Simulation summary

- amorphous gallium-zinc oxide (5:1 Ga:Zn), O atom (bonded to 3 Ga; 3.81 Å from the defect) at an O vacancy (charge +2; the missing O was bonded to 3 Ga; nearest metals Ga at 2.3 Å, Ga at 2.3 Å, Ga at 2.9 Å, Ga at 3.0 Å and Zn at 3.3 Å): r²SCAN (remark: not checked against measurements; a learned potential made the glass; includes a lasting rearrangement of the glass; without the cell's charged background, about 0.2 eV higher per unit of positive charge; with the core hole its sign may differ) initial-state O 1s binding-energy shift (relative to its element's mean in the defect-free film) -0.04 eV, initial-state O 1s binding-energy shift (relative to the same atom without the defect) -0.03 eV
- In-Ga-Zn oxide (amorphous, 1:3:6 metal atomic ratio), O atom (bonded to 1 In and 3 Zn; 2.63 Å from the defect) at an O vacancy holding two H (charge 0; as two H on metals; the missing O was bonded to 3 In and 1 Zn; nearest metals Zn at 2.3 Å, In at 2.3 Å, In at 2.4 Å, In at 2.5 Å and In at 3.0 Å): r²SCAN (remark: not checked against measurements; a learned potential made the glass; with the core hole its sign may differ) initial-state O 1s binding-energy shift (relative to its element's mean in the defect-free film) 0.24 eV, initial-state O 1s binding-energy shift (relative to the same atom without the defect) -0.04 eV
- amorphous indium-gallium oxide (2:1 In:Ga), O atom (bonded to 3 In and 1 Ga; 2.57 Å from the defect) at an O vacancy (charge 0; the missing O was bonded to 2 In and 1 Ga; nearest metals Ga at 1.5 Å, In at 1.9 Å, In at 2.4 Å, In at 3.2 Å and Ga at 3.3 Å): r²SCAN (remark: not checked against measurements; a learned potential made the glass; with the core hole its sign may differ) initial-state O 1s binding-energy shift (relative to its element's mean in the defect-free film) 0.16 eV, initial-state O 1s binding-energy shift (relative to the same atom without the defect) 0.08 eV
- amorphous indium-zinc oxide (1:5 In:Zn), O atom (bonded to 5 Zn; to 4 Zn without the defect; 3.53 Å from the defect) at an O vacancy with one H 4.0 Å away (charge -1; as H on metal; the missing O was bonded to 4 Zn; the metals nearest to the vacant site are In at 1.9 Å, Zn at 2.0 Å, Zn at 2.0 Å, Zn at 2.0 Å and In at 3.2 Å): r²SCAN (remark: not checked against measurements; a learned potential made the glass; it may ionize in a larger cell; metals trap two of the electrons, and in HSE06 such forms are almost never as stable as charge +1; without the cell's charged background, about 0.2 eV higher per unit of positive charge; with the core hole its sign may differ) initial-state O 1s binding-energy shift (relative to its element's mean in the defect-free film) -0.27 eV, initial-state O 1s binding-energy shift (relative to the same atom without the defect) -0.33 eV